Computed values

A Cr-for-Mo substitution (Cr(Mo)) (next to 12 Al) in Al8Mo2Ti (Cm) (site fraction 1/10) was studied in r2SCAN meta-GGA, where its substitutional energy equals 1.21 eV. Within vdW-DF-C09, a neutral Mn-on-Pd antisite (Mn(Pd)) in MnPdSrGe2 (I-4m2) (25-atom cell, chemical potentials of the pure elements) (remark: doubtful: it includes the strain energy of another functional's geometry) is found to have a formation energy E_f of 1.62 eV. Within r2SCAN meta-GGA, LuRbFr2F6 (Fm-3m) is found to have a volume of 22.3 Å³ per atom. Ga3Al3PSb5 (Pmm2) was studied in r²SCAN0, where its computed widest gap in the density of states around E_F equals 1.796 eV and its computed energy of the lowest unoccupied state relative to the highest occupied state equals 1.796 eV. Within r²SCAN+D3(BJ), a sheet of Ge3AsP2 (C2/m) (1 layer) is found to have a ΔE_f of 0.04 eV/atom. Within GFN1-xTB (tight binding), AuAgPd16 (C2/m) is found to have a volume of 16.2 Å³ per atom. V4N3 (100) (I4/mmm) (10.1 Å thick layer) was studied in HSE06 hybrid DFT (remark: doubtful: it includes the strain energy of another functional's geometry), where its surface formation energy equals 1.38 J m-2. Within HSE06+D3(BJ), Ta3Te2Se4 (Cm) is found to have a volume of 21.7 Å³ per atom. Within r2SCAN meta-GGA, Cu substituting for Fe in Fe3Ge (Pm-3m) (1 in 24) is found to have a lattice constant a of 3.668 Å, a ⟨d_NN⟩ (dopant site, 12-fold coordination) of 2.596 Å and a volume change per atom of 0.132 %. BiGa2Ir4Nb4Sb (I-4) was studied in MACE-MPA-0+D3(BJ) (machine-learned potential), where its ΔE_f equals -0.31 eV/atom. A neutral Rh-on-Ge antisite (Rh(Ge)) in Rh3Mn2Ge (P-3m1) (36-atom host supercell) was studied in PBEsol+DMFT, where its largest long-lived d-shell local moment in the paramagnetic state equals 3.844 Bohr magnetons and its instantaneous d-shell moment (maximum over sites) equals 3.963 Bohr magnetons. Within r²SCAN+D3(BJ)-ATM, the neutral N self-interstitial (N(i)) in Al4GaB3N8 (Cm) (48-atom cell, chemical potentials of the pure elements) (remark: doubtful: the cell isn't fully relaxed) is found to have a formation energy E_f of 2.04 eV. SnPb4S5 (110) (I4/m) (13.1 Å thick layer) was studied in HSE06 hybrid DFT, where its electron affinity equals 3.00 eV. RuTi4 (11-20) (R-3m) (8.8 Å thick layer) was studied in TM (remark: doubtful: it includes the strain energy of another functional's geometry), where its surface formation energy equals 2.44 J m-2. Within DFT (PBEsol), Al4Ni2CoFeIr4Zr4 (I-42m) is found to have an average DOS within approximately ±0.4 eV of the Fermi level of 0.517 states/eV per atom, a spin polarization near E_F of 19.26 %, a largest single-site spin moment (m_max) of 1.001 Bohr magnetons, an E_MCA (positive: easy axis, negative: easy plane) of -0.013 meV per atom, a magneto-crystalline anisotropy energy (MAE) per volume (positive values favour an easy axis) of -0.144 MJ/m³ and an orbital magnetic moment of the most magnetic element of 0.019 Bohr magnetons. Measurements on Te (P3121) find a work function of 4.73 eV (thermal work function). Within MS2, tellurium (001) (Pm-3m) (9.5 Å thick layer) is found to have an E_vac − E_F of 4.50 eV.